{"formula": "Pt2SnSiSe2", "sg": "R3", "case": "temperature: 900, bands: hse06", "xc": "Boltzmann transport at a constant relaxation time (r2SCAN's bands fitted to HSE06's, with spin-orbit coupling)", "thermopower of the undoped material at 900 K [μV/K]": 353}
{"formula": "rhombohedral Na₆LaSb₃", "sg": "R3̄m", "case": "temperature: 900, bands: hse06", "xc": "Boltzmann transport at a constant relaxation time (r2SCAN's bands fitted to HSE06's, with spin-orbit coupling)", "thermopower of the undoped material at 900 K [μV/K]": -106}
{"formula": "tetragonal Ag₃AuIn₂Ga₂Te₈", "sg": "P4̄", "case": "temperature: 900, bands: hse06", "xc": "Boltzmann transport at a constant relaxation time (r2SCAN's bands fitted to HSE06's, with spin-orbit coupling)", "thermopower of the undoped material at 900 K [μV/K]": -270}
{"formula": "BiGeTe3", "sg": "Cmc21", "case": "temperature: 900, bands: hse06", "xc": "Boltzmann transport at a constant relaxation time (r2SCAN's bands fitted to HSE06's, with spin-orbit coupling)", "thermopower of the undoped material at 900 K [μV/K]": -96}